Compound  Symmetry  System  Method  Remark  Result
Hf(NMe2)4/Ir(111)  -  molecular adsorption, coverage 0.98 nm⁻²  r2SCAN+rVV10  -  shortest bond from adsorbate Hf to surface Ir 2.85 Å; shortest bond from adsorbate N to surface Ir 2.12 Å; largest change in Hf-N bond length on adsorption 0.310 Å; largest change in C-N bond length on adsorption 0.022 Å
SiMe3(OH) adsorbed on α-cristobalite SiO2(101) with 2.4 OSiMe3 and 2.4 OH per nm²  -  molecular adsorption, coverage 0.61 nm⁻²  HSE06-D3//r2SCAN+rVV10  not checked against measurements; distant slab atoms move, so it may depend on the cell's size; one of several forms of this termination  adsorption energy (negative if bound) -0.71 eV
Ge-doped t-ZrO2 (P42/nmc, 12.5% cation substitution, dopants clustered on adjacent sites)  -  Zr28Ge4O64 supercell, cell shape and volume relaxed to zero stress  DFT (PBEsol)  not checked against measurements  shortest edge of the pseudocubic cell 5.035 Å; middle edge of the pseudocubic cell 5.042 Å; longest edge of the pseudocubic cell 5.199 Å
InGaZnO4  P2/m  vacancy of Zn next to interstitial H, Ga and Zn ordered in rows, charge 0, spin 1/2, about C1 symmetry, nucleus: Zn with 4 O at 1.97 to 2.00 Å, 2.0 Å from the atom with the most spin  PBEsol on HSE06 geometries  this charge is never the stable one; the isotropic part lacks core polarization  isotropic ⁶⁷Zn hyperfine coupling a -16.6 MHz; axial ⁶⁷Zn hyperfine coupling b (A∥ = a + 2b) -2.53 MHz
otherwise H-covered Si(001)-2×1  -  reaction C2H4(g) → C2H4* (addition to dangling bonds; one C atom bonds to each site) at the two atoms of one dimer (bare Si and bare Si), 2.36 nm² cell  HSE06-D3(BJ)//r2SCAN+rVV10 with a ωB97M-V cluster correction  not checked against measurements  adsorption energy before reaction (negative if bound) -0.66 eV; reaction energy (from the separated reactants to the product) -2.44 eV
bcc lithium  -  r²SCAN geometry  DFT (r2SCAN)  -  product ρλ of resistivity and mean free path (constant mean free path) 9.67 ×10⁻¹⁶ Ω m²
the reaction Al(N(CH3)2)(Cp)* → Al(N(CH3)2)* + (Cp)* on Al/Co-terminated CoAl(110)  -  -  harmonic transition-state theory on RPBE//rev-vdW-DF2  -  log10 of the forward rate constant in s⁻¹ (200 °C) 10.7; log10 of the forward rate constant in s⁻¹ (300 °C) 11.2; log10 of the forward rate constant in s⁻¹ (400 °C) 11.6; log10 of the backward rate constant in s⁻¹ (300 °C, per site at unit coverages) 9.1
fully strained (unrelaxed in-plane) epitaxial Al layer on Hf(0001)  -  -  r2SCAN+rVV10  this method missed its lab check on wetting; the slab's magnetism may be an artefact  energy per atom to add monolayer 1 from the unstrained bulk metal (negative if it wets) -0.58 eV; energy per atom to add monolayer 2 from the unstrained bulk metal 0.14 eV; energy per atom to add monolayer 3 from the unstrained bulk metal 0.08 eV; change in surface energy from the first monolayer, against the bulk metal -1.05 J/m²; binding energy per atom of the first monolayer against free atoms (positive if bound) 4.32 eV; energy per atom to bury the first monolayer under the substrate's top layer 0.33 eV
2H-molybdenum diselenide  -  Sb-on-Mo substitution  DD-RSH-CAM  -  distance from the Sb atom to its nearest neighbour, Se (charge +1) 2.64 Å; displacement of the Sb atom from the lattice site (charge +1) 0.06 Å; distance from the Sb atom to its nearest neighbour, Se (charge 0) 2.61 Å; displacement of the Sb atom from the lattice site (charge 0) 0.18 Å; distance from the Sb atom to its nearest neighbour, Se (charge -1) 2.61 Å; displacement of the Sb atom from the lattice site (charge -1) 0.23 Å
gallium arsenide  F-43m, no. 216  sulfur on an arsenic site at an antiphase domain boundary lying on (110), translated along the interface relative to the ideal geometry, total charge +1  HSE06 on r2SCAN geometries (VASP)  not checked against measurements; the reference site may not be converged  segregation energy (on the site nearest the fault plane, negative if bound) 0.453 eV; segregation energy (on the lowest site near the fault, negative if bound) -0.078 eV
the gas-phase dissociative electron attachment e⁻ + BH2(NMe2) → BH(NMe2)⁻ + H  -  -  CCSD(T)//ωB97X-D3(BJ)  not checked against measurements  thermochemical threshold energy at 0 K 4.57 eV
the reaction Mo(NH)F2* → MoF2* + NH* on Mo/N-terminated β-Mo2N(001)  -  -  r2SCAN+rVV10//rev-vdW-DF2  the same calculation in rev-vdW-DF2 missed its lab check  activation barrier from the adsorbed reactant 1.28 eV